Simulation summary

perovskite SrHfS3 (space group Pnma), (010) surface, ending in SrS over S, from the bulk band edges; DFT-HSE06; ionization potential 4.79 eV